Compound  Symmetry  System  Functional  Remark  Formation energy [eV]
Sr2CaAl9  R-3m  neutral Al vacancy (site 1 of 3), 48-atom cell, from the pure elements  DFT-PBEsol  doubtful  1.2
S7Sc5  C2/m  neutral S monovacancy (site 2 of 4), Sc-rich environment, 36 atoms per supercell  r2SCAN+D3(BJ)  -  0.7
Pt4TaZn3  P4/mmm  neutral Pt-on-Zn antisite (site 2 of 2), 32-atom host supercell, chemical potentials taken from the elemental phases  DFT-r2SCAN  -  1.1
Hg2Zn5Se2Te5  P1  neutral Se vacancy (next to 1 Hg and 3 Zn), 28-atom cell, from the pure elements  DFT-PBEsol  doubtful: a label or description may not fit the structure that was computed  2.0